DFT-PBEsol gives Ag$_{2}$HgSnS$_{2}$Se$_{2}$ (#42) an E$_{f}$ of -0.22 eV atom⁻¹. DFT (r2SCAN) gives Au$_{3}$TaSSe$_{3}$ (#160) (remark: doubtful) an average ε$_{∞}$ of 7.255 and an isotropically averaged refractive index n(λ → ∞) of 2.693.